{"formula": "N2 adsorbed on the (0001) face of β-Si3N4 carrying 6.0 × 10¹⁴ cm⁻² NH2 and 6.0 × 10¹⁴ cm⁻² NH", "case": "coverage 0.67 per nm², intact", "xc": "r2SCAN+rVV10", "net Bader charge of the adsorbate [e]": -0.02, "E_vac(after adsorption) − E_vac(before adsorption) [eV]": 0.04}
{"formula": "adsorbate-free α-Al2O3(0001)", "case": "ordered monolayer of the thiol C6H6S (R-SH → RS* + H*, R = phenyl, H* on a surface anion)", "xc": "rev-vdW-DF2", "remark": "this kind of calculation missed its lab check", "most stable coverage by energy per molecule (among 2.56, 3.41 and 5.11) [molecules/nm²]": 2.56}
{"formula": "diamond cubic Si", "sg": "Fd-3m", "case": "single vacancy (Va_Si), charge +1, spin 1/2, about D2d symmetry, nucleus: Si with 4 Si at 2.35 to 2.37 Å, 5.96 Å from the atom with the most spin, mean of 8 alike", "xc": "PBEsol on HSE06 geometries", "remark": "the ground state is unsure; may not be the lowest state of this charge; not fully relaxed; not the lowest state that a search found", "integrated spin magnetization in the atom's Voronoi volume [electrons]": 0.007}
{"formula": "amorphous In2O3", "case": "In atom (neighbours O at 2.04, 2.06, 2.12, 2.19 and 2.43 Å; nearest metal In at 3.13 Å; 2.64 Å from the defect) at an O vacancy (charge +2; the missing O was bonded to 4 In; nearest metals In at 2.5 Å, In at 2.6 Å, In at 2.6 Å, In at 2.8 Å and In at 3.3 Å)", "xc": "HSE06 on r2SCAN geometries", "remark": "such values missed their lab check, which had only other elements; a learned potential made the glass", "¹¹⁵In NQCC (C_Q) [MHz]": -338, "electric-field-gradient (EFG) asymmetry η": 0.75}